crystal	space group	system	theory	remark	⁹¹Zr Fermi contact term A_iso [MHz]
monoclinic zirconia	#14	Cl dopant on an O site, charge +2, spin 1/2, on the O site with 3 Zr at a mean 2.09 Å, about C1 symmetry, nucleus: Zr with 7 O at 2.06 to 2.30 Å and 1 Cl at 2.95 Å, 2.19 Å from the atom with the most spin	HSE	this charge is never the stable one; the isotropic part is numerically unsure by about 3 MHz; the isotropic part lacks core polarization	7.45